* a-InGaZnO<sub>4</sub> (cooling rate 270 K/ps), O atom (bonded to 1 In, 1 Ga and 1 Zn; 3.99 Å from the defect) at an O vacancy holding one H (charge -1; as H on metal; the missing O was bonded to 2 In and 1 Ga; nearest metals Ga at 1.6 Å, In at 2.1 Å, In at 2.7 Å, Ga at 3.5 Å and Ga at 3.6 Å): LAK on r2SCAN geometries (remark: such values missed their lab check; a learned potential made the glass; it may ionize in a larger cell; metals trap two of the electrons, and in HSE06 such forms are almost never as stable as charge +1) ¹⁷O quadrupole coupling C_Q (eQV_zz/h) 4.32 MHz
* amorphous In-Zn oxide (In:Zn = 5:1), O atom (neighbours In at 2.04 Å (which has 5 O), In at 2.05 Å (5 O), In at 2.09 Å (4 O); 2.63 Å from the defect) at interstitial H (charge -1; as H on metal; nearest metals In at 1.9 Å, In at 2.3 Å, Zn at 2.6 Å, Zn at 2.9 Å and In at 3.2 Å): r2SCAN (remark: such values missed their lab check; a learned potential made the glass; usually not the lowest form at this charge) ¹⁷O quadrupole coupling C_Q (eQV_zz/h) 5.05 MHz, quadrupolar asymmetry 0.18
* non-crystalline In<sub>2</sub>O<sub>3</sub>, O atom (bonded to 3 In; to 4 In without the defect; 3.28 Å from the defect) at an O vacancy (charge 0; the missing O was bonded to 4 In; nearest metals In at 1.8 Å, In at 2.0 Å, In at 2.6 Å, In at 3.0 Å and In at 3.7 Å): HSE06 on r2SCAN geometries (remark: such values missed their lab check; a learned potential made the glass; it may ionize in a larger cell) ¹⁷O quadrupole coupling C_Q (eQV_zz/h) 4.24 MHz
* amorphous In-Ga-Zn oxide (In:Ga:Zn = 2:1:1), O atom (bonded to 1 In, 1 Ga and 1 Zn; 2.76 Å from the defect) at an O vacancy (charge 0; the missing O was bonded to 2 In, 1 Ga and 1 Zn; nearest metals Ga at 1.7 Å, In at 2.0 Å, In at 2.2 Å, Zn at 2.2 Å and Zn at 3.1 Å): LAK on r2SCAN geometries (remark: such values missed their lab check; a learned potential made the glass; it may ionize in a larger cell) ¹⁷O quadrupole coupling C_Q (eQV_zz/h) 4.80 MHz